First-principles data

The (001) surface of Sc3Te2Se2 [C2/m] (13.6 Å film) was studied in DFT-HSE06, where its work function equals 4.2 eV. Within SG4, a (001)-oriented surface of intermetallic PtCu5Zn6 [Immm, orthorhombic] (5.7 Å thick film) is found to have a work function of 4.3 eV. A (100) film of Fe10Si (about 10 Å thick, with Co for the outermost Fe) was studied in DFT-HSE06, where its work function equals 4.1 eV. A (101)-oriented surface of palladium cobalt germanide PdCo2Ge2 [P4/mbm, tetragonal] (8.8 Å thick film) was studied in DFT-r2SCAN (remark: doubtful), where its work function equals 4.6 eV. Within DFT-HSE06, a (001)-oriented surface of intermetallic V7W2Mo2 [C2/m, monoclinic] (11.4 Å thick film) is found to have a work function of 4.2 eV. Within DFT-PBEsol, a (10-10)-oriented surface of hafnium tin germanide Hf6Sn2Ge [P-62m, hexagonal] (6.5 Å thick film) is found to have a work function of 4.1 eV. A (100)-oriented surface of manganese silver selenide MnAg3Se4 [I-42m, tetragonal] (8.8 Å thick film) was studied in DFT-PBEsol, where its work function equals 5.2 eV. The (101) surface of Ta5W4Zn [P4/mmm] (6.3 Å film) was studied in DFT-HSE06, where its work function equals 4.0 eV. Within DFT-HSE06, the (110) surface of Hf5In3 [P4/mmm] (6.5 Å film) is found to have a work function of 4.0 eV. A film, in (110) orientation, of intermetallic SrSc4Zn5 (around 7 Å in thickness, indices relative to the ordered structure's axes, outermost Sr exchanged for Na) was studied in DFT-r2SCAN, where its work function equals 3.8 eV. A (101)-oriented surface of barium aluminum silicide BaAl2Si2 [I4/mmm, tetragonal] (8.0 Å thick film) was studied in DFT-PBEsol, where its work function equals 4.1 eV. A (11-20)-oriented surface of intermetallic CoCu3In6 [P3m1, trigonal] (8.9 Å thick film) was studied in DFT-r2SCAN, where its work function equals 4.3 eV. A sheet of NiSe2 [P-3m1] (3 layers) was studied in TASK, where its work function equals 5.1 eV. Within rVV10, a (11-20)-oriented surface of intermetallic PtPd3 [P-6m2, hexagonal] (8.2 Å thick film) is found to have a work function of 5.2 eV. Within optB88-vdW, the (100) surface of Y3Cu2 [Cmmm] (8.9 Å film) is found to have a work function of 2.8 eV. A (11-20)-oriented surface of magnesium titanium carbide MgTi2C [R-3m, rhombohedral] (6.1 Å thick film) was studied in r2SCAN+D3(BJ), where its work function equals 3.3 eV.